DFT results

Calculations on NiPt (P-6m2) with r²SCAN yield an interband ε2 (0.5 eV) of 76, an interband ε2 (0.75 eV) of 57, an interband ε2 (1 eV) of 40, an interband ε2 (1.25 eV) of 40, an interband ε2 (1.5 eV) of 40 and an interband ε2 (2 eV) of 23.